Computed values

Task: estimate the r2SCAN+rVV10 result for MgPSe<sub>3</sub>(0001)/indium nitride (11-20).
Answer: work of separation 0.35 J/m², shortest distance across 3.03 Å and interface dipole -0.39 eV

Q: What does r2SCAN+rVV10 give for Fm-3m Rh(111) on R-3m Sb2Te3(0001) (remark: this method failed a lab check: work of separation)?
A: The work of separation is 1.89 J/m².

Q: What does r2SCAN+rVV10 give for P41212 SiO2(001) on P42/mnm SnO2(100)?
A: The work of separation is 2.05 J/m², the shortest distance across is 1.67 Å and the interface dipole is 3.73 eV.

Q: What does r2SCAN+rVV10 give for Sn(100) on Ti-ended Ti3SiC2(0001) (312 MAX structure)?
A: The work of separation is 3.32 J/m², the work of adhesion (at most twice the metal's surface energy) is 1.19 J/m², the contact angle is 0 degrees and the spacing is 2.34 Å.